Simulation summary

Si, nearest-neighbor B_Si–Fe_i pair, charge +1, spin 2, about Cs symmetry, nucleus: Si with 1 B at 2.17 Å, 3 Si at 2.37 to 2.47 Å and 1 Fe at 2.54 Å, 2.54 Å from the atom with the most spin, mean of 2 alike by HSE06 → Voronoi spin population of the atom 0.044 electrons, s-orbital spin population in the atom's PAW sphere 0.002 electrons, l = 1 component of the spin population in the atom's PAW sphere 0.018 electrons, d-projected spin magnetization within the atom's PAW sphere 0.002 electrons